DFT results

In₂Cs₂SiSe₆ (space group I4/mcm) by the study of doping limits (r2SCAN, against HSE06's band edges) → p-type doping limit above the valence-band top 0.86 eV, n-type doping limit below the conduction-band bottom 0.93 eV, higher doping limit 0.93 eV
Sc₂Th₂Y₅ (space group Cmcm) by r2SCAN+rVV10 → density 5.93 g/cm³, energy above competing phases 79 meV/atom, cohesive energy 4.67 eV/atom, states at Fermi level 1.44 per eV per atom
Nb₅Bi₂Na₇O₂₁ (space group R-3) by DFT-r2SCAN → volume 13.2 Å³/atom
Pt₂Sr₃O₇ (space group Cmc2₁) by DFT-r2SCAN → magnetic moment 0.00 μB/atom
In₃Cd₆Li₃Te₄Se₈(001) surface (space group P-4) by r2SCAN+rVV10 → surface energy 0.55 J/m2
Be₂Sr₃Ba₃O₈ (space group P-6) by DFT-r2SCAN → volume 16.7 Å³/atom
Ga₅Mo₂NbTi₃Ge₇ (space group C2) by OFR2 → formation energy -0.31 eV/atom
ReCuO₄ (space group I-4) by r2SCAN+U+rVV10 → magnetic moment 0.00 μB/atom
MgCaSe₂ (space group R-3m) by r2SCAN+rVV10 → bulk modulus 60 GPa
Al₇Sb₅Te₃ (space group R3m) by r2SCAN+rVV10 → formation energy -0.32 eV/atom
Ba₅Cs₂S₂ (space group P-3m1) by r2SCAN+rVV10 → formation energy -1.02 eV/atom
ReBaO₃(11-22) surface (space group P6₃/mmc) by DFT-r2SCAN → surface energy 1.22 J/m2
AgYS₂ (space group Pnma) by DFT-r2SCAN → formation energy -1.57 eV/atom
CaSr₄O₅ (space group P6₃/mmc) by DFT-r2SCAN → computed band gap 3.68 eV
BeSnP2 (space group Pna21) by r2SCAN+rVV10 → formation energy -0.29 eV/atom
Al₂BeSiO₆ (space group Pnma), H interstitial by DFT-r2SCAN → binding energy of one added H atom -3.92 eV, volume that one added H atom takes up 3.0 Å³, change of the cell's net moment with one H atom added 1 μB
Ag₂SiTe₃ (space group Cc) by DFT-HSE06 → magnetic moment 0.00 μB/atom
ZnAlSbTe (space group Pmn21) by DFT-r2SCAN → volume 29.0 Å³/atom
Ir₂LiGe (space group Fm-3m) by a learned potential, on slabs that it relaxed and DFT didn't → mean surface energy of the equilibrium shape, from slabs that a learned potential relaxed and DFT didn't 2.35 J/m², share of the equilibrium shape on its main form of face, from slabs that a learned potential relaxed and DFT didn't 46 %, flatness of the equilibrium shape, from slabs that a learned potential relaxed and DFT didn't 1, elongation of the equilibrium shape, from slabs that a learned potential relaxed and DFT didn't 1, sphericity of the equilibrium shape, from slabs that a learned potential relaxed and DFT didn't 0.97
Mg₃₁SiTe₂₄S₈ (space group Cmm2) by HSEsol → computed band gap 1.10 eV
Sc₂Ag₃YS₆ (space group P31m) by DFT-HSE06 → computed least direct gap 3.04 eV, computed band gap with spin-orbit coupling 2.65 eV
MgB₂N₂ (space group R-3m) by DFT-r2SCAN → bulk modulus 259 GPa
GaLiO₂ (space group Fd-3m) by DFT-r2SCAN → bulk modulus 151 GPa
cubic Lu₂O₃ by DFT-r2SCAN → shear modulus 75 GPa, Young's modulus 195 GPa [expt.: shear modulus 69.31 GPa (Mn2O3 type, polycrystal, 293 K, 96% dense, resonance), Young's modulus 180 GPa (cubic)]